Computed values

1. intermetallic BaAg3Al5 in Cmcm, orthorhombic, (130)-oriented surface: DFT (PBEsol) surface energy 1.01 J/m2
2. InSiO3 in P-31m, (0001) surface: DFT (r2SCAN) surface energy 1.28 J/m2
3. CuZn2GaTe4 (copper zinc gallium telluride) in I-42m, tetragonal, (102)-oriented surface: r²SCAN+rVV10 surface energy 0.49 J/m2
4. intermetallic DyMgAl in P-62m, hexagonal, (20-21)-oriented surface: DFT (r2SCAN) surface energy 1.25 J/m2
5. Hf4WN4 (hafnium tungsten nitride) in I4/m, tetragonal, (310)-oriented surface: DFT (r2SCAN) surface energy 1.83 J/m2
6. sulvanite-type NbCu3Se4, (110)-oriented surface: DFT (r2SCAN) surface energy 0.61 J/m2
7. Ca3Ir4Ge4 (calcium iridium germanide) in I-43m, cubic, (211)-oriented surface: DFT (r2SCAN) surface energy 1.34 J/m2
8. SrRh2Ge2 (strontium rhodium germanide) in I4/mmm, tetragonal, (105)-oriented surface: DFT (r2SCAN) surface energy 1.14 J/m2